formula & symmetry & case & theory & remark & electron affinity χ [eV] & experiment \\
\hline
16H polytype of CdI$_{2}$ & P6$_{3}$mc, no. 186 & free-standing 2D crystal, 3 monolayers & LDA & - & 4.13 & - \\
In4PAs3 & Pmn21 & (100) surface, 8.5 Å film & PBEsol & - & 4.04 & - \\
RbMnVCl6 & P312 & (11-20) surface, 9.5 Å film & r2SCAN & doubtful: the cells may differ in a second way, such as a distortion that only some of them made, so their differences needn't come from the stated change & 5.79 & - \\
Ac1 H1 O2 & P2$_{1}$/m, no. 11 & (100) surface plane, t$_{film}$ = 13.0 Å & BEEF-vdW & - & 1.99 & - \\
Bi1 S1 Te1 & C2/m, no. 12 & (001) surface plane, t$_{film}$ = 5.6 Å & r2SCAN & - & 3.41 & - \\
CaAuSb & P63mc & (11-20) surface, 4.6 Å film & TASK & - & 2.49 & - \\
S2 Sb1 & - & Se substitutional on S (next to 1 Sb) in a sheet, site fraction 1/20 & r2SCAN+D4 & - & 3.35 & - \\
In1 Si1 Te3 & P-31m, no. 162 & free-standing 2D crystal, 1 monolayer & r2SCAN+D4 & - & 4.33 & - \\
Ga2 In2 P1 Sb3 & P3m1, no. 156 & (11-20) surface plane, t$_{film}$ = 4.3 Å & HSE06 & - & 3.51 & - \\
Au1 Co1 F6 & - & neutral vacancy on the F sublattice (site 2 of 3) in a sheet, calculated in a cell of 32 atoms & PBEsol & doubtful & 7.32 & - \\
Cl2 K1 & C2/m, no. 12 & (010) surface plane, t$_{film}$ = 8.6 Å & TASK & - & 3.50 & - \\
As1 Bi2 S2 & C2/m, no. 12 & (010) surface plane, t$_{film}$ = 4.0 Å & PBEsol & - & 4.04 & - \\
PdS & P42/mmc & (101) surface, 9.1 Å film & TASK & - & 4.94 & - \\
Bi2InO4F & C2/m & (010) surface, 6.8 Å film & HSE06 & - & 3.39 & - \\
Sr2CrN3 & P-1 & (001) surface, 6.0 Å film & r2SCAN & - & 1.72 & - \\
B-Ta$_{2}$O$_{5}$ & - & (001) surface plane, t$_{film}$ = 8.0 Å & HSE06 & - & 4.97 & Ta2O5 (phase not stated): electron affinity 3.3 eV \\
Br6 Ca1 Pb2 & - & Se substitutional on Br (next to 3 Pb) in a sheet, site fraction 1/18 & LDA & - & 6.49 & - \\
Al1 Ga3 P3 Sb1 & R3m, no. 160 & (11-20) surface plane, t$_{film}$ = 4.0 Å & PBEsol+D3(BJ) & - & 3.59 & - \\
Cs2UO4 & I4/mmm & (100) surface, 10.9 Å film & PBEsol & - & 2.35 & - \\
ScOI & - & sheet & optB88-vdW & - & 4.03 & - \\
Bi3SbS6 & - & (110) film, about 8 Å thick (on the ordered crystal's own axes) & PBEsol+D3(BJ) & - & 4.41 & - \\
PdPbF6 & R-3m & (11-20) surface, 3.7 Å film & PBEsol & - & 6.55 & - \\
CdGe2O5 & P-1 & (010) surface, 9.9 Å film & r2SCAN+D3(BJ)-ATM & - & 4.89 & - \\
Cd1 S1 Te2 Zn2 & I-4m2, no. 119 & (100) surface plane, t$_{film}$ = 4.2 Å & HISS & - & 3.04 & - \\
At2 Cl2 Cs2 Pb1 & I4/mmm, no. 139 & (100) surface plane, t$_{film}$ = 11.3 Å & HSEsol & - & 2.53 & - \\
Hg2 S1 Te2 Zn1 & I-4m2, no. 119 & (100) surface plane, t$_{film}$ = 10.9 Å & r2SCAN & - & 4.40 & - \\
Cd2 Hg1 S1 Se2 & P3m1, no. 156 & (11-20) surface plane, t$_{film}$ = 10.6 Å & r2SCAN+SOC & - & 4.53 & - \\
Ge3 S1 Se1 Te1 & Cm, no. 8 & (010) surface plane, t$_{film}$ = 5.9 Å & PBEsol & - & 4.27 & - \\
Bi1 Na2 Rb1 & Fm-3m, no. 225 & (110) surface plane, t$_{film}$ = 14.1 Å & r2SCAN & - & 2.75 & - \\
In4P3As & P3m1 & (11-20) surface, 4.2 Å film & r2SCAN & - & 3.49 & - \\
Mg2HgZn2Se5 & R3m & (11-20) surface, 6.2 Å film & HSE06 & - & 3.60 & - \\
Ca1 Cl1 Cs2 I3 & Immm, no. 71 & (010) surface plane, t$_{film}$ = 6.0 Å & HSE06 & - & 1.45 & - \\